the reaction Ni(Cp)* + H* → Ni* + CpH* on Al-terminated Ni2Al3(10-11) / r2SCAN+rVV10//rev-vdW-DF2 (remark: the same calculation in rev-vdW-DF2 missed its lab check; the saddle is only one stage's, and another may be higher; DFT didn't follow the whole path) / activation energy E_a (reference: reactants adsorbed separately) 2.76 eV
β-Si3N4(0001) with surface densities of 6.0 nm⁻² for NH2 and 6.0 nm⁻² for NH, band of the bend of NH bonded to two Si (the 4th highest in wavenumber of 4 such; one mode per cell) at the reacting site after the step N-H* + SiCl4 → N-SiCl3* + HCl, 1.5 nm² cell / r2SCAN+rVV10 (remark: not checked against measurements; the product may have lower forms) / surface-normal component of the infrared intensity per cell 1.7 km/mol
cluster of 6 Ru atoms on Si(111) with each top Si atom bonded to one CH3, unreacted with the surface / r2SCAN+rVV10 (remark: this method missed its lab check; may include a change of the surface itself; an atom lies within the surface; the lowest form lies wholly beneath the top layer; the flat form isn't level) / total energy difference, heaped or upright configuration minus flat-lying configuration 0.96 eV
sixfold-coordinated site on the α-AlF3 (01-12) surface, reaction Al* + 3 F* + 3 HCl(g) → Al vacancy + AlCl3(g) + 3 HF(g) at a top Al atom (originally bonded to 6 F), 1.92 nm² cell / ωB97M-V//r2SCAN+rVV10 (remark: r2SCAN+rVV10 missed its lab check on which materials etch) / overall energy of reaction per atom etched 6.18 eV
amorphous In3GaZn2O8 with an amorphous Al2O3 overlayer, In atom (bonded to 4 O at 2.04 to 2.32 Å and 1 Zn at 2.95 Å; 2.0 Å from the defect's centre; 7.0 Å into the amorphous In3GaZn2O8 from the interface) at an O vacancy (charge 0; 5.2 Å into the amorphous In3GaZn2O8 from the interface) in a stack / r2SCAN ΔSCF on HSE06 geometries (remark: atoms' shifts narrowly missed their lab check; one small model of the interface) / In 3d core-level shift relative to the same atom in the defect-free structure -0.22 eV
cubic Mo3Si (molybdenum silicide) [Pm-3n, #223], N_i diffusion / PBEsol on rescaled r2SCAN geometries (remark: not checked against measurements) / 3D migration energy barrier E_m without zero-point correction 0.65 eV / 3D diffusion barrier with r2SCAN zero-point correction 0.62 eV
hexagonal Al-Y compound Al3Y [P63/mmc, #194], Al randomly substituted for Y, 6.2 per 100 lattice sites, or 25% of the Y sites / PBEsol / minimum Y–Y nearest-neighbor distance 3.90 Å / d_min(Y–Al) 2.92 Å / minimum Al–Al nearest-neighbor distance 2.67 Å
hydroxyl-terminated α-Al2O3(0001) (15.3 μ-OH/nm²), band of the antisymmetric deformation of CH3 bonded to Si (mixed with the antisymmetric deformation of CH3 bonded to N; 4 modes per cell) at the reacting site before the step O-H* + O-SiMe2(NMe2)* → (O)2SiMe2* + HNMe2 (earlier: SiMe2(NMe2)2 binds at O-H and loses NMe2 as HNMe2), 1.4 nm² cell / r2SCAN+rVV10 (remark: such values missed their lab check in r2SCAN+rVV10) / intensity-weighted average harmonic wavenumber 1470 cm^-1 / harmonic band position after H → D exchange 1060 cm^-1
amorphous indium-zinc oxide (1:2 In:Zn), O atom (neighbours In at 2.05 Å (which has 4 O), In at 2.20 Å (6 O), In at 2.45 Å (6 O), In at 2.49 Å (6 O); 2.19 Å from the defect) at an O vacancy (charge +2; the missing O was bonded to 2 In and 2 Zn; nearest metals In at 2.2 Å, Zn at 2.2 Å, In at 2.3 Å, Zn at 2.8 Å and Zn at 3.4 Å), 1 eV broadening, energy scale calibrated to ZnO's measured peak / r2SCAN with a full core hole (remark: such values missed their lab check; a learned potential made the glass) / O K-edge onset energy (σ = 0.25 Mb) 530.34 eV / normalized first moment of the O K-edge XAS spectrum over 528–548 eV 537.92 eV / O K-edge XANES peak energy (peak 1 of 2) 533.0 eV / O K-edge NEXAFS peak energy (2nd peak out of 2) 538.3 eV
intact Si–O bond near the interface of HfO2/SiO2 on Si0.75Ge0.25(001) strained to match Si, 0.5 Å into the amorphous SiO2 from interface 1, the upper (001) face of Si0.75Ge0.25 against SiO2, total charge 0, reaction: Si-O + HCl → Si-Cl + H-O / r2SCAN + harmonic transition-state theory (remark: one path at one site in one model; only H's modes are counted, with one too many at the saddle; no tunnelling; not checked against measurements) / k_H/k_D for the forward reaction at 125 °C 0.8 / k_H/k_D for the forward reaction at 400 °C 0.9 / kinetic isotope effect on the reverse rate constant, k_H/k_D, at 125 °C 1.5 / kinetic isotope effect on the reverse rate constant, k_H/k_D, at 400 °C 1.3
Co-substituted wurtzite ZnO (4.17% cation-site substitution), stress-free, one quasi-random Zn46Co2O48 cell / r2SCAN (remark: the same calculation in HSE06 missed its lab check) / calculated energy gap (counting any defect levels) 0.13 eV
hexagonal GaN, Sc_Ga-Zn_Ga pair, charge 0, spin 1/2, about Cs symmetry, nucleus: Ga with 4 N at 1.94 to 1.95 Å, 4.43 Å from the atom with the most spin, mean of 2 alike / PBEsol on HSE06 geometries (remark: the sign means little, as η is near 1) / ⁶⁹Ga quadrupolar coupling constant C_Q -2.04 MHz
diamond (C), N_i center, net spin 1 μB at charge 0 and 0 μB at charge -1 / DD-r2SCAN / ε(1-/0) − E_v 4.27 eV / E_c − ε(1-/0) 1.31 eV
amorphous indium-zinc oxide (5:1 In:Zn), O atom (bonded to 3 In and 1 Zn; 3.36 Å from the defect) at interstitial H (charge +1; as a hydroxyl; nearest metals In at 2.5 Å, In at 2.6 Å, In at 2.7 Å, In at 2.8 Å and Zn at 2.9 Å) / r2SCAN (remark: such values missed their lab check; a learned potential made the glass) / oxygen-17 quadrupolar coupling C_Q 3.86 MHz / EFG tensor asymmetry 0.43
gaseous Zr(SiH3)(NMe2)3, name: tris(dimethylamido)(silyl)zirconium / ωB97X-D3(BJ) / distance between Zr and Si 2.742 Å / center–ligand internuclear distance R(Zr–N) 2.021 Å / angle subtended at Zr by two N atoms 114 ° / N–Zr–Si angle 105 °
H at the Ru(0001)/O-terminated α-quartz SiO2(0001) coincidence interface, one solute atom per 0.82 nm², matched at 13:4 surface cells, rotated by 13.9°, SiO2 strained by -0.9% and -0.9% / PBEsol (remark: not checked against measurements; an idealized interface, with no sites tried inside the SiO2; includes a shift of the silica, which depends on the coverage) / ΔE_seg for the lowest-energy segregation site, bulk Ru interstitial reference (negative = attractive) -1.22 eV
interstitial carbon near the interface between amorphous Al2O3 and the underlying amorphous InGaZn4O7, 5.5 Å into the amorphous Al2O3 from interface 2, bonded to 1 Al + 2 O at charge +2, Fermi level at the VBM of amorphous InGaZn4O7, against graphite / r2SCAN (remark: one site in one model; not converged with the cell's size; not checked against measurements) / E_form(q = +2) -0.79 eV
ordered Hf0.5Zr0.5O2 [Pc, #7], S_O center, on the O site with 2 Hf + 2 Zr neighbours at a mean 2.19 Å, net spin 0 μB at charge +4 and 1 μB at charge +3, in a metastable form at charge +3 / HISS (remark: it has rearranged away from the named sites; one charge is never the lowest (negative U); an unsure charge correction; the host also self-traps holes; such values missed their lab check) / vertical transition energy for radiative hole capture, initial charge state +3 0.35 eV / vertical absorption energy for exciting a valence band electron to the defect at charge +4 5.77 eV
hexagonal Ti [P63/mmc, #194], Rh_Ti center / RPBE on r2SCAN geometries (remark: not checked against measurements) / solution energy of Rh relative to bulk Rh -0.88 eV
HCHO* decomposition to CH2* and O* on the (111) face of iridium carrying 3.1 acetylacetonate groups per square nanometer, 1.61 nm² cell, acac: acetylacetonate / r2SCAN+rVV10//rev-vdW-DF2 (remark: the same calculation in rev-vdW-DF2 missed its lab check on clean surfaces' barriers; the layer has a lower arrangement that the search missed; the barrier may be too high, as the path starts above the reactants' lowest state; the search may have missed a lower arrangement of the layer) / energy of the activated complex relative to the reactant in the gas phase 0.41 eV
tetragonal GeO2, Hg_Ge center, net spin 1 μB at charge +1 and 2 μB at charge 0 / r2SCAN (remark: one charge would lose its carrier to a band; from an extrapolated curve; such values missed their lab check) / reorganization energy in charge state +1, from the optimized geometry of charge state 0 0.66 eV / S (q = +1, from the q = 0 geometry) 10
the aqueous half-reaction [Fe(C3H4N2)(H2O)5]³⁺ + e⁻ ⇌ [Fe(C3H4N2)(H2O)5]²⁺, ligand, in any protonation state: pyrazole / PBE0-D3(BJ)/SMD//B3LYP-D4 with no outer waters and a literature proton hydration energy (remark: the same calculation in ωB97M-V/SMD missed its lab check; the method's mean absolute error on like measurements is 0.38 V) / E° vs SHE 1.54 V
O migration toward the interior of rhodium at its stepped (211) surface, the most weakly bound atom of an adsorbed layer of 5.6 O atoms/nm² (4 per cell), with the others left on the surface, from its most stable site up to 2.15 Å deep to that 2.15 to 4.3 Å deep / RPBE + harmonic transition-state theory on rescaled rev-vdW-DF2 geometries and vibrations (remark: not checked against measurements) / log₁₀[k(200 °C)/s⁻¹] -6.1 / log₁₀[k(300 °C)/s⁻¹] -2.8 / log₁₀[k(400 °C)/s⁻¹] -0.4
amorphous-phase Ga2O3, O atom (bonded to 3 Ga; to 4 Ga without the defect; 2.35 Å from the defect) at an O vacancy (charge 0; the missing O was bonded to 4 Ga; nearest metals Ga at 2.0 Å, Ga at 2.1 Å, Ga at 2.3 Å, Ga at 2.3 Å and Ga at 3.1 Å) / HSE06 on r2SCAN geometries (remark: such values missed their lab check; a learned potential made the glass) / oxygen-17 quadrupolar coupling C_Q 4.65 MHz